Computed values

Within LDA (VWN), Hf8Au2SiGeC4 (Imm2) (remark: doubtful: it includes the strain energy of another functional's geometry) is found to have a mixing energy relative to Hf4AuGeC2 and Hf4AuSiC2 in the P-6m2 structure of 0.579 meV/atom.